When GaIn6N2As5 [R3m] is calculated with TASK, the electronic density of states near the Fermi level (within about 0.4 eV) is 0.062 states/eV per atom.
When WSTe [R3m] is calculated with r2SCAN+D3(BJ), the volume per atom is 21.4 Å^3/atom.
When LaMo5 [P4/mmm] is calculated with hybrid DFT (HSE06) (remark: without LO-TO splitting), the highest-frequency Γ mode without LO–TO splitting is 262 cm^-1.
When W3SiGe5 [C2] (sheared by +5.4% between the [001] and [010] axes) is calculated with DFT (r2SCAN), the lowest optical-branch frequency at the BZ center (negative for an imaginary mode) is 111.2 cm^-1.